Simulation summary

According to hybrid DFT (HSE06), the (100) surface of Ga3N2P (Imm2) (6.8 Å film) has an E_surf of 1.01 J/m2. At the DFT (PBEsol) level, the (10-10) surface of Y3CBi (P63/mmc) (17.5 Å film) shows an E_surf of 0.65 J/m2. At the r2SCAN+rVV10 level, the (311) face of fluorite-type PtSn₂ (3.9 Å thick film) shows an E_surf of 1.07 J/m2. According to DFT (r2SCAN), the (101) surface of Ca5Pd4Au (P4/mmm) (13.7 Å film) has an E_surf of 1.20 J/m2. At the r2SCAN+SOC level, the (110) face of YSc₂Pd₃ (P4/mmm) (9.4 Å thick film) (remark: doubtful: it includes the strain energy of another functional's geometry) shows an E_surf of 1.16 J/m2. According to r2SCAN+rVV10, the (100) surface of Cs2OsO2Cl4 (I4/mmm) (10.8 Å film) has an E_surf of 0.20 J/m2. At the SevenNet-l3i5 (machine-learned potential) level, the (001) face of Ca₂Pd₂Au₃ (C2/m) (6.4 Å thick film) shows an E_surf of 0.75 J/m2. At the hybrid DFT (HSE06) level, the (101) surface of TaNb2Mo3 (P4/mmm) (6.1 Å film) (remark: doubtful: it includes the strain energy of another functional's geometry) shows an E_surf of 3.26 J/m2. At the r2SCAN+D3(BJ)+SOC level, the (110) face of Ta₅Rh₄Pt (P4/mmm) (4.0 Å thick film) (remark: doubtful: it includes the strain energy of another functional's geometry) shows an E_surf of 3.07 J/m2. According to PET-OMat-S (machine-learned potential), the (001) face of NbMo₂ (I4/mmm) (4.8 Å thick film) has an E_surf of 3.38 J/m2. At the PBEsol+U level, the (010) face of AgCoF₄ (Cmmm) (3.6 Å thick film) (remark: not the ground state; doubtful: it includes the strain energy of another functional's geometry) shows an E_surf of 0.27 J/m2. According to DFT (LDA), the (110) face of TiFe₂Si (Fm3̄m) (9.9 Å thick film) (remark: doubtful: it includes the strain energy of another functional's geometry) has an E_surf of 3.10 J/m2. According to DFT (r2SCAN), the (100) face of IrAsTe (Pmn2₁) (9.8 Å thick film) has an E_surf of 1.40 J/m2. According to hybrid DFT (HSE06), the (101) face of scheelite-type LiLuF₄ (9.2 Å thick film) (remark: doubtful: the cell's symmetry or starting geometry may have kept it from a lower structure) has an E_surf of 1.01 J/m2. At the SevenNet-0 (machine-learned potential) level, the (100) face of VMn₂Al₅ (I4/mmm) (7.6 Å thick film) shows an E_surf of 1.38 J/m2. At the DFT (r2SCAN) level, the (100) face of SrAu₂Sn₂ (P4/nmm) (7.0 Å thick film) shows an E_surf of 0.71 J/m2. According to MACE-MPA-0+D3(BJ) (machine-learned potential), the (11-20) surface of RbHgBiBr6 (P312) (3.7 Å film) has an E_surf of 0.19 J/m2. At the DFT (LDA) level, the (010) face of AgInTe₂ (Pna2₁) (9.1 Å thick film) (remark: doubtful: it includes the strain energy of another functional's geometry) shows an E_surf of 0.37 J/m2. According to DFT (r2SCAN), the (112̄0) face of Y₂C (P3̄m1) (7.1 Å thick film) has an E_surf of 1.18 J/m2. At the PET-OMat-S (machine-learned potential) level, the (101̄1) face of Yb₅Si₃ (P6₃/mcm) (11.9 Å thick film) shows an E_surf of 1.29 J/m2. At the DFT (LDA) level, the (101̄0) face of La₆In₂Al (P6̄2m) (14.6 Å thick film) (remark: doubtful: it includes the strain energy of another functional's geometry) shows an E_surf of 0.94 J/m2. According to MACE-MPA-0+D3(BJ) (machine-learned potential), the (110) face of La₃CuO₆ (P2/m) (12.6 Å thick film) has an E_surf of 0.93 J/m2. According to HISS, the (010) surface of Sr2AgGa (Amm2) (4.5 Å film) (remark: doubtful: it includes the strain energy of another functional's geometry) has an E_surf of 0.52 J/m2. At the MACE-MPA-0 (machine-learned potential) level, the (101) surface of Ti4Rh5Al (P4/mmm) (8.6 Å film) shows an E_surf of 2.19 J/m2. At the MACE-MPA-0 (machine-learned potential) level, the (101) face of Zr₄CoAg (P4/mcc) (4.1 Å thick film) shows an E_surf of 1.51 J/m2. At the PET-MAD-S 1.6 (machine-learned potential) level, the (100) face of Cd₆SSe₅ (Cmmm) (8.4 Å thick film) shows an E_surf of 0.32 J/m2. According to r2SCAN+SOC, the (010) face of Rb₂ZrCl₄Br₂ (C2/m) (14.5 Å thick film) has an E_surf of 0.09 J/m2. According to SevenNet-l3i5 (machine-learned potential), the (101̄0) face of Hf₂Zr₃N₄ (P3̄m1) (5.6 Å thick film) has an E_surf of 1.92 J/m2. At the hybrid DFT (HSE06) level, the (010) surface of RbSiH3 (P21/m) (13.4 Å film) shows an E_surf of 0.12 J/m2. According to PET-OMAD-S (machine-learned potential), the (101) face of Mg₂Pt₄Pd₂B (I4/mmm) (18.6 Å thick film) has an E_surf of 1.59 J/m2. At the PET-OMat-S (machine-learned potential) level, the (112̄0) face of In₂Ga₂N₃As (R3m) (5.3 Å thick film) shows an E_surf of 0.83 J/m2. According to DFT (r2SCAN), the (101̄0) face of WCo₅ (P6̄2m) (7.5 Å thick film) (remark: doubtful) has an E_surf of 2.69 J/m2.